Simulation summary

Calculations on ordered IrIn$_{0.5}$Al$_{0.5}$ in P4/mmm with GGA-PBEsol yield a formation energy per atom of -0.5 eV per atom.